Relaxed structures from a DFT study of the ligand transfer F* + SnCl4 → Cl* + SnFCl3, which hands Cl to a top Mg atom (originally bonded to 5 F) on MgF2(110)

They can include metastable forms and reference structures, such as a clean host or a free molecule. Learned potentials proposed many of the starting structures, and made any amorphous part.

A slab (Cl4F96Mg48Sn), relaxed in r2SCAN+rVV10 with the first 40 atoms held:
149
Lattice="13.0206 0 0 6.5103 12.1487 0 0 0 27.5" pbc="T T F"
F 0.002 -0.001 6
F 6.512 -0.001 6
F 6.512 3.036 6
F 13.023 3.036 6
F 6.512 6.074 6
F 13.022 6.073 6
F 6.512 9.111 6
F 13.022 9.111 6
Mg 6.51 1.518 7.135
Mg 13.02 1.518 7.135
Mg 6.51 4.555 7.135
Mg 13.02 4.555 7.135
Mg 6.51 7.592 7.135
Mg 13.02 7.592 7.135
Mg 6.51 10.629 7.135
Mg 13.02 10.629 7.135
F 2.028 1.517 7.167
F 4.482 1.518 7.162
F 8.538 1.517 7.167
F 10.992 1.518 7.162
F 4.481 4.555 7.162
F 8.538 4.554 7.167
F 10.992 4.554 7.162
F 15.048 4.555 7.167
F 4.481 7.592 7.162
F 8.538 7.591 7.167
F 10.992 7.591 7.162
F 15.048 7.592 7.167
F 8.538 10.629 7.167
F 10.992 10.629 7.162
F 15.048 10.629 7.167
F 17.503 10.629 7.162
Mg 3.255 -0.001 7.346
Mg 9.765 -0.001 7.346
Mg 3.255 3.036 7.346
Mg 9.765 3.036 7.346
Mg 3.255 6.074 7.346
Mg 9.765 6.073 7.346
Mg 9.765 9.11 7.346
Mg 16.275 9.111 7.346
F 13.019 3.046 8.526
F 13.019 6.064 8.526
F 6.508 9.116 8.549
F 13.018 9.112 8.545
F 6.508 12.146 8.545
F 13.018 12.142 8.549
F 6.508 3.037 8.55
F 6.508 6.073 8.55
F 3.238 3.051 9.269
F 9.786 3.052 9.27
F 9.786 6.057 9.27
F 16.258 6.058 9.269
F 9.764 9.116 9.261
F 16.282 9.116 9.261
F 9.771 12.143 9.261
F 16.274 12.143 9.261
Mg 6.511 0.004 10.536
F 1.302 1.5 10.493
Mg 3.264 1.516 10.534
F 5.215 1.513 10.522
F 7.805 1.513 10.518
Mg 9.757 1.516 10.534
F 11.72 1.5 10.499
Mg 6.511 3.037 10.537
Mg 13.021 3.003 10.458
F 5.211 4.555 10.541
F 7.81 4.555 10.539
Mg 6.511 6.073 10.536
Mg 13.021 6.106 10.458
F 5.215 7.597 10.522
F 7.805 7.597 10.518
Mg 9.757 7.593 10.533
F 11.72 7.61 10.5
F 14.322 7.61 10.494
Mg 16.284 7.594 10.533
Mg 6.511 9.106 10.536
Mg 13.021 9.126 10.524
F 7.81 10.623 10.535
Mg 9.766 10.629 10.543
F 11.722 10.635 10.541
F 14.32 10.635 10.535
Mg 16.276 10.629 10.543
F 18.232 10.623 10.54
Mg 6.511 12.132 10.523
Mg 3.255 4.554 10.592
Mg 9.766 4.555 10.597
F 11.745 4.555 10.578
F 14.297 4.555 10.575
F 3.242 0 11.821
F 9.775 0 11.82
F 3.282 2.992 11.827
F 9.734 2.989 11.827
F 3.282 6.118 11.826
F 9.734 6.121 11.827
F 9.775 9.109 11.82
F 16.262 9.109 11.821
F 13.029 2.887 12.433
F 13.029 6.222 12.434
F 6.515 0.002 12.525
F 6.509 3.025 12.516
F 6.509 6.084 12.515
F 6.514 9.107 12.524
F 13.025 9.126 12.515
F 6.515 12.131 12.514
F 11.07 4.555 13.438
Mg 13.023 4.555 13.425
F 14.976 4.556 13.462
Mg 3.257 0.008 13.738
Mg 9.769 0.009 13.736
Mg 9.769 9.101 13.736
Mg 16.277 9.102 13.738
Mg 3.239 3.061 13.78
Mg 9.788 3.065 13.783
Mg 9.787 6.045 13.782
Mg 16.26 6.049 13.777
F 1.997 1.539 13.946
F 4.466 1.522 13.927
Mg 6.513 1.527 13.945
F 8.559 1.524 13.934
F 11.028 1.539 13.937
Mg 13.022 1.476 13.889
F 4.473 4.555 13.872
Mg 6.513 4.555 13.926
F 8.545 4.555 13.854
F 4.466 7.587 13.926
Mg 6.513 7.582 13.945
F 8.559 7.586 13.933
F 11.027 7.57 13.938
Mg 13.022 7.632 13.89
F 15.018 7.57 13.946
Mg 6.513 10.616 13.948
F 8.541 10.633 13.918
F 10.995 10.624 13.91
Mg 13.023 10.642 13.948
F 15.051 10.625 13.918
F 17.505 10.634 13.91
F 13.011 3.254 14.947
F 13.011 5.852 14.949
F 6.508 0.005 15.077
F 13.019 0.015 15.069
F 6.507 3.046 15.066
F 6.509 6.063 15.065
F 6.507 9.104 15.076
F 13.02 9.094 15.07
Cl 10.542 4.549 16.247
Cl 15.447 4.549 16.298
Sn 12.998 4.55 16.679
Cl 12.968 2.668 18.026
Cl 12.97 6.431 18.027

A slab (Cl4F96Mg48Sn), relaxed in r2SCAN+rVV10 with the first 40 atoms held:
149
Lattice="13.0206 0 0 6.5103 12.1487 0 0 0 27.5" pbc="T T F"
F 0.002 -0.001 6
F 6.512 -0.001 6
F 6.512 3.036 6
F 13.023 3.036 6
F 6.512 6.074 6
F 13.022 6.073 6
F 6.512 9.111 6
F 13.022 9.111 6
Mg 6.51 1.518 7.135
Mg 13.02 1.518 7.135
Mg 6.51 4.555 7.135
Mg 13.02 4.555 7.135
Mg 6.51 7.592 7.135
Mg 13.02 7.592 7.135
Mg 6.51 10.629 7.135
Mg 13.02 10.629 7.135
F 2.028 1.517 7.167
F 4.482 1.518 7.162
F 8.538 1.517 7.167
F 10.992 1.518 7.162
F 4.481 4.555 7.162
F 8.538 4.554 7.167
F 10.992 4.554 7.162
F 15.048 4.555 7.167
F 4.481 7.592 7.162
F 8.538 7.591 7.167
F 10.992 7.591 7.162
F 15.048 7.592 7.167
F 8.538 10.629 7.167
F 10.992 10.629 7.162
F 15.048 10.629 7.167
F 17.503 10.629 7.162
Mg 3.255 -0.001 7.346
Mg 9.765 -0.001 7.346
Mg 3.255 3.036 7.346
Mg 9.765 3.036 7.346
Mg 3.255 6.074 7.346
Mg 9.765 6.073 7.346
Mg 9.765 9.11 7.346
Mg 16.275 9.111 7.346
F 13.023 0.007 8.533
F 6.513 3.036 8.55
F 13.022 3.034 8.545
F 6.514 6.074 8.547
F 13.023 6.068 8.548
F 6.515 9.112 8.544
F 13.024 9.11 8.552
F 13.023 12.147 8.552
F 3.235 0.007 9.275
F 9.764 0.003 9.26
F 3.232 3.024 9.27
F 9.766 3.036 9.26
F 9.761 6.073 9.26
F 16.257 6.064 9.255
F 9.759 9.118 9.262
F 16.259 9.116 9.255
Mg 6.502 -0.001 10.541
F 5.21 1.514 10.531
F 7.808 1.517 10.539
Mg 9.759 1.519 10.535
F 11.72 1.522 10.528
Mg 6.501 3.034 10.534
Mg 13.012 3.044 10.508
F 5.211 4.555 10.519
F 7.808 4.555 10.536
Mg 9.758 4.557 10.531
F 11.717 4.554 10.519
Mg 6.504 6.072 10.529
Mg 13.011 6.083 10.524
F 5.209 7.593 10.501
F 7.809 7.589 10.537
Mg 9.763 7.593 10.532
F 11.717 7.595 10.51
F 14.311 7.595 10.546
Mg 16.272 7.597 10.517
Mg 6.505 9.103 10.523
Mg 13.011 9.115 10.539
F 7.802 10.621 10.53
F 11.719 10.63 10.527
F 14.315 10.63 10.546
Mg 16.269 10.631 10.533
F 18.223 10.62 10.487
Mg 6.502 12.132 10.482
F 1.278 1.521 10.58
Mg 3.253 1.51 10.588
Mg 3.253 4.547 10.551
F 14.304 4.555 10.565
Mg 9.763 10.636 10.56
F 9.777 0.002 11.814
F 3.284 3.042 11.825
F 9.772 3.042 11.813
F 3.274 6.103 11.78
F 9.792 6.066 11.818
F 9.785 9.094 11.811
F 16.285 9.115 11.805
F 9.772 12.128 11.857
F 19.448 12.091 12.442
F 6.519 3.034 12.512
F 12.919 3.065 12.534
F 6.507 6.084 12.508
F 12.931 6.094 12.511
F 6.465 9.096 12.504
F 12.983 9.106 12.528
F 13.01 12.141 12.524
F 1.958 1.54 13.705
Mg 12.986 1.467 13.692
Mg 9.718 3.033 13.724
F 14.987 4.594 13.654
Mg 9.769 6.068 13.733
Mg 16.263 6.08 13.688
Mg 9.753 9.108 13.723
Mg 16.259 9.111 13.719
Mg 16.253 12.146 13.731
Mg 3.205 0.006 13.834
Mg 3.252 3.057 13.78
F 4.482 4.598 13.829
F 8.491 10.599 13.808
F 4.459 1.511 13.892
Mg 6.472 1.514 13.94
F 8.527 1.51 13.912
F 10.994 1.542 13.886
Mg 6.492 4.56 13.918
F 8.537 4.566 13.887
Mg 13.028 4.582 13.858
F 4.466 7.6 13.915
Mg 6.498 7.587 13.932
F 8.531 7.584 13.886
F 15.027 7.59 13.875
Mg 6.494 10.603 13.898
Mg 12.992 10.629 13.948
F 15.032 10.625 13.889
F 17.489 10.638 13.928
F 11.007 4.508 13.99
F 10.985 7.581 13.958
Mg 13.009 7.592 13.951
F 10.962 10.619 13.962
F 13.036 0.061 14.954
F 6.516 -0.001 15.076
F 13.259 2.899 15.135
F 6.512 3.047 15.053
F 13.054 6.027 15.065
F 6.515 6.071 15.063
F 6.508 9.116 15.062
F 13.034 9.104 15.083
Cl 2.922 3.491 16.244
Cl 2.515 0.133 16.51
Sn 1.119 2.016 16.929
Cl 11.906 1.489 17.332
Cl 1.545 2.58 19.143

A slab (Cl4F96Mg48Sn), relaxed in r2SCAN+rVV10 with the first 40 atoms held:
149
Lattice="13.0206 0 0 6.5103 12.1487 0 0 0 27.5" pbc="T T F"
F 0.002 -0.001 6
F 6.512 -0.001 6
F 6.512 3.036 6
F 13.023 3.036 6
F 6.512 6.074 6
F 13.022 6.073 6
F 6.512 9.111 6
F 13.022 9.111 6
Mg 6.51 1.518 7.135
Mg 13.02 1.518 7.135
Mg 6.51 4.555 7.135
Mg 13.02 4.555 7.135
Mg 6.51 7.592 7.135
Mg 13.02 7.592 7.135
Mg 6.51 10.629 7.135
Mg 13.02 10.629 7.135
F 2.028 1.517 7.167
F 4.482 1.518 7.162
F 8.538 1.517 7.167
F 10.992 1.518 7.162
F 4.481 4.555 7.162
F 8.538 4.554 7.167
F 10.992 4.554 7.162
F 15.048 4.555 7.167
F 4.481 7.592 7.162
F 8.538 7.591 7.167
F 10.992 7.591 7.162
F 15.048 7.592 7.167
F 8.538 10.629 7.167
F 10.992 10.629 7.162
F 15.048 10.629 7.167
F 17.503 10.629 7.162
Mg 3.255 -0.001 7.346
Mg 9.765 -0.001 7.346
Mg 3.255 3.036 7.346
Mg 9.765 3.036 7.346
Mg 3.255 6.074 7.346
Mg 9.765 6.073 7.346
Mg 9.765 9.11 7.346
Mg 16.275 9.111 7.346
F 13.019 3.046 8.526
F 13.019 6.064 8.526
F 6.508 9.116 8.549
F 13.018 9.112 8.545
F 6.508 12.146 8.545
F 13.018 12.142 8.549
F 6.508 3.037 8.55
F 6.508 6.073 8.55
F 3.238 3.051 9.269
F 9.786 3.052 9.27
F 9.786 6.057 9.27
F 16.258 6.058 9.269
F 9.764 9.116 9.261
F 16.281 9.116 9.261
F 9.771 12.143 9.261
F 16.274 12.143 9.261
Mg 6.511 0.004 10.536
F 1.302 1.5 10.494
Mg 3.264 1.516 10.534
F 5.215 1.513 10.522
F 7.806 1.513 10.518
Mg 9.757 1.516 10.534
F 11.72 1.5 10.499
Mg 6.511 3.037 10.537
Mg 13.021 3.003 10.458
F 5.211 4.555 10.541
F 7.81 4.555 10.539
Mg 6.511 6.073 10.536
Mg 13.021 6.106 10.458
F 5.215 7.597 10.522
F 7.805 7.597 10.518
Mg 9.757 7.593 10.533
F 11.72 7.61 10.499
F 14.322 7.61 10.494
Mg 16.284 7.594 10.533
Mg 6.511 9.106 10.536
Mg 13.021 9.126 10.524
F 7.81 10.623 10.535
Mg 9.766 10.629 10.543
F 11.722 10.635 10.541
F 14.32 10.635 10.535
Mg 16.276 10.629 10.543
F 18.232 10.623 10.54
Mg 6.511 12.132 10.523
Mg 3.255 4.555 10.593
Mg 9.766 4.555 10.597
F 11.745 4.555 10.578
F 14.297 4.555 10.575
F 3.242 0 11.821
F 9.775 0 11.82
F 3.282 2.991 11.827
F 9.734 2.989 11.828
F 3.283 6.118 11.826
F 9.734 6.121 11.827
F 9.775 9.109 11.82
F 16.262 9.109 11.821
F 13.028 2.887 12.433
F 13.028 6.222 12.434
F 6.515 0.002 12.525
F 6.51 3.025 12.516
F 6.509 6.084 12.515
F 6.514 9.107 12.524
F 13.025 9.126 12.515
F 6.515 12.131 12.514
F 11.07 4.555 13.439
Mg 13.023 4.555 13.424
F 14.976 4.555 13.46
Mg 3.257 0.008 13.738
Mg 9.769 0.009 13.737
Mg 9.769 9.101 13.736
Mg 16.277 9.101 13.738
Mg 3.238 3.061 13.78
Mg 9.788 3.065 13.783
Mg 9.786 6.045 13.781
Mg 16.26 6.049 13.778
F 1.997 1.539 13.945
F 4.466 1.523 13.927
Mg 6.513 1.527 13.945
F 8.559 1.524 13.935
F 11.028 1.539 13.937
Mg 13.022 1.476 13.888
F 4.473 4.555 13.87
Mg 6.512 4.554 13.926
F 8.545 4.555 13.856
F 4.466 7.587 13.926
Mg 6.512 7.582 13.945
F 8.559 7.586 13.933
F 11.027 7.57 13.939
Mg 13.022 7.632 13.89
F 15.018 7.57 13.946
Mg 6.513 10.616 13.948
F 8.541 10.633 13.917
F 10.995 10.624 13.91
Mg 13.023 10.642 13.948
F 15.051 10.625 13.918
F 17.505 10.634 13.91
F 13.013 3.254 14.947
F 13.013 5.852 14.949
F 6.508 0.005 15.077
F 13.019 0.015 15.069
F 6.507 3.046 15.066
F 6.509 6.063 15.065
F 6.507 9.104 15.076
F 13.02 9.094 15.07
Cl 10.547 4.547 16.251
Cl 15.452 4.549 16.293
Sn 13.003 4.55 16.679
Cl 12.98 2.667 18.025
Cl 12.979 6.431 18.027

A slab (Cl4F96Mg48Sn), relaxed in r2SCAN+rVV10 with the first 40 atoms held:
149
Lattice="13.0206 0 0 6.5103 12.1487 0 0 0 27.5" pbc="T T F"
F 0.002 -0.001 6
F 6.512 -0.001 6
F 6.512 3.036 6
F 13.023 3.036 6
F 6.512 6.074 6
F 13.022 6.073 6
F 6.512 9.111 6
F 13.022 9.111 6
Mg 6.51 1.518 7.135
Mg 13.02 1.518 7.135
Mg 6.51 4.555 7.135
Mg 13.02 4.555 7.135
Mg 6.51 7.592 7.135
Mg 13.02 7.592 7.135
Mg 6.51 10.629 7.135
Mg 13.02 10.629 7.135
F 2.028 1.517 7.167
F 4.482 1.518 7.162
F 8.538 1.517 7.167
F 10.992 1.518 7.162
F 4.481 4.555 7.162
F 8.538 4.554 7.167
F 10.992 4.554 7.162
F 15.048 4.555 7.167
F 4.481 7.592 7.162
F 8.538 7.591 7.167
F 10.992 7.591 7.162
F 15.048 7.592 7.167
F 8.538 10.629 7.167
F 10.992 10.629 7.162
F 15.048 10.629 7.167
F 17.503 10.629 7.162
Mg 3.255 -0.001 7.346
Mg 9.765 -0.001 7.346
Mg 3.255 3.036 7.346
Mg 9.765 3.036 7.346
Mg 3.255 6.074 7.346
Mg 9.765 6.073 7.346
Mg 9.765 9.11 7.346
Mg 16.275 9.111 7.346
F 6.508 0.005 8.531
F 6.508 3.037 8.533
F 6.508 6.067 8.531
F 6.508 9.112 8.548
F 13.019 9.11 8.547
F 13.019 0 8.553
F 13.019 3.037 8.557
F 13.019 6.073 8.552
F 3.26 0.013 9.264
F 9.764 0.013 9.263
F 3.27 3.037 9.276
F 9.753 3.037 9.276
F 3.261 6.058 9.263
F 9.763 6.058 9.263
F 9.767 9.111 9.255
F 16.277 9.112 9.255
Mg 13.021 0.004 10.54
F 1.298 1.519 10.542
F 5.219 1.511 10.539
F 7.802 1.511 10.536
F 11.723 1.52 10.545
Mg 6.511 3.035 10.476
F 5.22 4.561 10.543
F 7.801 4.561 10.54
F 11.723 4.553 10.545
F 14.319 4.553 10.543
Mg 6.51 6.096 10.479
Mg 13.021 6.068 10.54
F 5.208 7.604 10.503
F 7.813 7.604 10.5
Mg 9.77 7.591 10.523
F 11.725 7.59 10.532
F 14.317 7.59 10.53
Mg 16.272 7.592 10.523
Mg 6.511 9.118 10.535
Mg 13.021 9.104 10.533
F 7.807 10.631 10.532
Mg 9.762 10.63 10.525
F 11.719 10.618 10.505
F 14.323 10.618 10.502
Mg 16.28 10.63 10.525
F 18.235 10.632 10.534
Mg 13.021 12.126 10.481
Mg 3.252 1.528 10.572
Mg 9.769 1.528 10.572
Mg 13.021 3.037 10.552
Mg 3.253 4.544 10.573
Mg 9.769 4.544 10.573
F 9.776 6.094 11.806
F 16.264 6.095 11.807
F 9.764 9.11 11.805
F 16.277 9.111 11.805
F 9.756 12.129 11.809
F 16.284 12.129 11.809
F 3.241 3.034 11.869
F 9.778 3.034 11.869
F 6.512 6.169 12.444
F 13.022 12.058 12.446
F 0.002 0.004 12.529
F 6.512 3.029 12.455
F 13.023 3.036 12.539
F 13.023 6.069 12.528
F 6.513 9.11 12.525
F 13.024 9.11 12.523
Mg 3.248 -0.001 13.722
Mg 9.775 -0.001 13.721
Mg 6.511 1.438 13.676
F 4.534 4.586 13.729
Mg 6.511 4.63 13.657
F 8.488 4.586 13.73
Mg 9.775 6.074 13.719
Mg 16.269 6.075 13.719
Mg 9.766 9.11 13.719
Mg 16.277 9.11 13.719
F 4.533 1.49 13.756
F 8.49 1.489 13.757
Mg 3.294 3.039 13.863
Mg 9.727 3.038 13.864
F 4.487 7.586 13.922
Mg 6.511 7.598 13.949
F 8.536 7.586 13.924
F 10.995 7.6 13.9
Mg 13.022 7.591 13.94
F 15.05 7.601 13.903
Mg 6.512 10.628 13.942
F 8.538 10.621 13.904
F 10.996 10.633 13.917
Mg 13.022 10.618 13.946
F 15.047 10.634 13.919
F 17.505 10.621 13.902
F 2.051 1.511 13.957
F 10.972 1.511 13.955
Mg 13.022 1.52 13.962
F 10.972 4.564 13.952
Mg 13.021 4.552 13.962
F 15.071 4.564 13.954
F 6.512 3.041 14.926
F 6.51 0.081 14.996
F 6.511 5.975 14.994
F 13.022 3.036 15.091
F 13.021 6.083 15.079
F 6.511 9.105 15.084
F 13.021 9.113 15.082
F 6.51 12.138 15.079
Cl 4.097 3.11 16.494
Cl 8.93 3.11 16.491
Sn 6.513 3.1 16.984
Cl 6.515 1.139 18.172
Cl 6.515 5.034 18.217

A slab (Cl4F96Mg48Sn), relaxed in r2SCAN+rVV10 with the first 40 atoms held:
149
Lattice="13.0206 0 0 6.5103 12.1487 0 0 0 27.5" pbc="T T F"
F 0.002 -0.001 6
F 6.512 -0.001 6
F 6.512 3.036 6
F 13.023 3.036 6
F 6.512 6.074 6
F 13.022 6.073 6
F 6.512 9.111 6
F 13.022 9.111 6
Mg 6.51 1.518 7.135
Mg 13.02 1.518 7.135
Mg 6.51 4.555 7.135
Mg 13.02 4.555 7.135
Mg 6.51 7.592 7.135
Mg 13.02 7.592 7.135
Mg 6.51 10.629 7.135
Mg 13.02 10.629 7.135
F 2.028 1.517 7.167
F 4.482 1.518 7.162
F 8.538 1.517 7.167
F 10.992 1.518 7.162
F 4.481 4.555 7.162
F 8.538 4.554 7.167
F 10.992 4.554 7.162
F 15.048 4.555 7.167
F 4.481 7.592 7.162
F 8.538 7.591 7.167
F 10.992 7.591 7.162
F 15.048 7.592 7.167
F 8.538 10.629 7.167
F 10.992 10.629 7.162
F 15.048 10.629 7.167
F 17.503 10.629 7.162
Mg 3.255 -0.001 7.346
Mg 9.765 -0.001 7.346
Mg 3.255 3.036 7.346
Mg 9.765 3.036 7.346
Mg 3.255 6.074 7.346
Mg 9.765 6.073 7.346
Mg 9.765 9.11 7.346
Mg 16.275 9.111 7.346
F 6.504 0.007 8.533
F 6.504 3.034 8.546
F 13.014 3.036 8.549
F 6.504 6.068 8.548
F 13.012 6.074 8.546
F 13.013 9.113 8.544
F 6.503 9.11 8.552
F 19.525 12.147 8.552
F 3.278 0.007 9.274
F 9.77 0.003 9.26
F 3.281 3.025 9.27
F 9.768 3.036 9.26
F 3.277 6.064 9.255
F 9.772 6.072 9.26
F 9.775 9.118 9.262
F 16.295 9.116 9.255
Mg 0.009 0 10.54
F 1.301 1.514 10.528
F 7.811 1.523 10.527
Mg 9.773 1.519 10.535
F 11.724 1.517 10.541
Mg 6.519 3.044 10.509
Mg 13.03 3.034 10.533
F 7.815 4.554 10.517
Mg 9.773 4.557 10.531
F 11.724 4.555 10.538
F 14.32 4.556 10.516
Mg 6.52 6.083 10.524
Mg 13.028 6.073 10.528
F 5.221 7.596 10.549
F 7.814 7.595 10.508
Mg 9.768 7.593 10.532
F 11.722 7.589 10.539
F 14.323 7.593 10.499
Mg 16.28 7.598 10.517
Mg 6.52 9.115 10.539
Mg 13.026 9.103 10.523
F 7.813 10.63 10.525
F 11.729 10.622 10.533
F 14.329 10.62 10.486
Mg 16.284 10.632 10.534
F 18.237 10.63 10.549
Mg 13.029 12.133 10.483
Mg 3.259 1.51 10.588
F 5.233 1.522 10.583
Mg 3.258 4.548 10.551
F 5.227 4.555 10.568
Mg 9.769 10.636 10.56
F 9.753 0.002 11.815
F 3.226 3.042 11.824
F 9.758 3.042 11.813
F 9.738 6.066 11.818
F 16.257 6.103 11.78
F 9.746 9.094 11.811
F 16.267 9.115 11.805
F 9.758 12.128 11.856
F 13.106 12.092 12.443
F 13.016 3.034 12.511
F 6.614 3.065 12.536
F 6.601 6.094 12.511
F 13.026 6.084 12.507
F 6.552 9.107 12.528
F 13.07 9.096 12.505
F 6.524 12.141 12.523
F 4.554 1.54 13.705
Mg 6.546 1.467 13.695
Mg 9.814 3.033 13.723
F 4.545 4.593 13.654
Mg 3.269 6.08 13.688
Mg 9.764 6.068 13.732
Mg 9.779 9.108 13.723
Mg 16.293 9.111 13.719
Mg 16.301 12.147 13.731
Mg 3.307 0.006 13.833
Mg 3.259 3.057 13.778
F 15.05 4.598 13.827
F 11.041 10.599 13.807
F 2.053 1.51 13.892
F 8.539 1.542 13.889
F 11.007 1.51 13.907
Mg 13.061 1.514 13.94
Mg 6.504 4.582 13.859
F 10.996 4.566 13.885
Mg 13.04 4.561 13.916
F 4.506 7.59 13.875
F 11.002 7.585 13.884
Mg 13.034 7.587 13.932
F 15.067 7.6 13.915
Mg 6.54 10.63 13.948
Mg 13.039 10.603 13.899
F 15.065 10.638 13.93
F 17.522 10.624 13.887
F 8.525 4.508 13.991
Mg 6.524 7.593 13.951
F 8.548 7.58 13.959
F 8.57 10.619 13.962
F 6.496 0.06 14.954
F 13.015 -0.001 15.076
F 6.269 2.9 15.138
F 13.021 3.048 15.052
F 6.477 6.027 15.066
F 13.017 6.071 15.063
F 6.498 9.106 15.083
F 13.024 9.115 15.062
Cl 3.579 3.486 16.241
Cl 3.995 0.131 16.512
Sn 5.387 2.019 16.932
Cl 7.617 1.484 17.339
Cl 4.958 2.596 19.141

A slab (ClF95Mg48), relaxed in r2SCAN+rVV10 with the first 40 atoms held:
144
Lattice="13.0206 0 0 6.5103 12.1487 0 0 0 27.5" pbc="T T F"
F 0.002 -0.001 6
F 6.512 -0.001 6
F 6.512 3.036 6
F 13.023 3.036 6
F 6.512 6.074 6
F 13.022 6.073 6
F 6.512 9.111 6
F 13.022 9.111 6
Mg 6.51 1.518 7.135
Mg 13.02 1.518 7.135
Mg 6.51 4.555 7.135
Mg 13.02 4.555 7.135
Mg 6.51 7.592 7.135
Mg 13.02 7.592 7.135
Mg 6.51 10.629 7.135
Mg 13.02 10.629 7.135
F 2.028 1.517 7.167
F 4.482 1.518 7.162
F 8.538 1.517 7.167
F 10.992 1.518 7.162
F 4.481 4.555 7.162
F 8.538 4.554 7.167
F 10.992 4.554 7.162
F 15.048 4.555 7.167
F 4.481 7.592 7.162
F 8.538 7.591 7.167
F 10.992 7.591 7.162
F 15.048 7.592 7.167
F 8.538 10.629 7.167
F 10.992 10.629 7.162
F 15.048 10.629 7.167
F 17.503 10.629 7.162
Mg 3.255 -0.001 7.346
Mg 9.765 -0.001 7.346
Mg 3.255 3.036 7.346
Mg 9.765 3.036 7.346
Mg 3.255 6.074 7.346
Mg 9.765 6.073 7.346
Mg 9.765 9.11 7.346
Mg 16.275 9.111 7.346
F 6.514 0.001 8.544
F 13.012 0.013 8.527
F 6.514 3.039 8.543
F 6.509 6.076 8.546
F 13.018 6.062 8.534
F 6.511 9.102 8.544
F 13.021 9.106 8.545
F 13.013 3.039 8.555
F 3.237 0.028 9.281
F 9.787 0.005 9.261
F 3.224 3.014 9.283
F 9.8 3.039 9.261
F 9.787 6.076 9.262
F 16.256 6.063 9.263
F 9.766 9.114 9.259
F 16.272 9.1 9.257
Mg 6.511 0.004 10.524
F 5.219 1.523 10.545
F 7.822 1.523 10.506
Mg 9.767 1.516 10.534
Mg 6.511 3.04 10.521
Mg 13.024 3.042 10.515
Mg 3.256 4.544 10.546
F 5.216 4.56 10.519
F 7.822 4.565 10.503
Mg 9.767 4.563 10.529
Mg 6.51 6.067 10.529
Mg 13.019 6.106 10.477
F 5.208 7.579 10.53
F 7.812 7.579 10.535
Mg 9.766 7.601 10.536
F 11.721 7.607 10.504
F 14.318 7.607 10.511
Mg 16.275 7.587 10.536
Mg 6.509 9.092 10.531
Mg 13.021 9.128 10.53
F 7.802 10.604 10.495
Mg 9.767 10.64 10.547
F 11.729 10.632 10.519
F 14.33 10.629 10.506
Mg 16.276 10.623 10.53
F 18.223 10.598 10.464
Mg 6.51 12.109 10.463
F 1.265 1.518 10.593
F 11.736 1.526 10.579
F 11.735 4.56 10.569
F 14.291 4.563 10.583
Mg 3.256 1.512 10.678
F 9.782 3.046 11.806
F 9.799 6.07 11.823
F 16.245 6.077 11.817
F 9.768 9.101 11.811
F 16.278 9.108 11.815
F 16.308 12.147 11.815
F 3.244 3.118 11.851
F 9.747 12.066 11.856
F 19.403 11.977 12.411
F 6.621 3.083 12.483
F 6.509 6.069 12.513
F 12.997 6.191 12.453
F 6.495 9.086 12.523
F 13.018 9.125 12.522
F 13.13 12.118 12.485
F 12.911 3.085 12.649
F 1.883 1.526 13.382
F 4.571 1.507 13.448
Mg 13.006 1.338 13.586
Mg 9.721 3.048 13.707
Mg 13.015 4.736 13.7
Mg 3.239 6.027 13.731
Mg 9.762 6.105 13.739
Mg 16.27 9.089 13.731
Mg 9.758 9.164 13.724
Mg 16.275 12.134 13.731
Mg 3.244 0.095 13.899
Mg 6.5 1.522 13.864
F 8.568 1.508 13.897
F 11.034 1.57 13.911
Mg 3.27 2.936 13.865
F 4.455 4.54 13.919
Mg 6.491 4.55 13.922
F 14.962 4.509 13.933
F 8.562 4.587 13.915
F 4.465 7.562 13.905
Mg 6.502 7.572 13.934
F 8.538 7.618 13.9
F 10.992 7.617 13.926
F 15.032 7.563 13.916
F 8.512 10.648 13.933
F 15.054 10.614 13.909
F 17.499 10.616 13.941
F 10.989 10.653 13.929
Mg 13.008 10.664 13.934
F 11.033 4.53 13.962
Mg 13.013 7.666 13.952
Mg 6.511 10.577 13.956
F 6.519 0.04 15.037
F 12.996 0.068 14.954
F 6.535 3.02 15.019
F 12.988 6.063 15.016
F 6.525 6.06 15.065
F 6.478 9.077 15.091
F 13.041 9.152 15.092
Cl 3.095 1.608 15.908
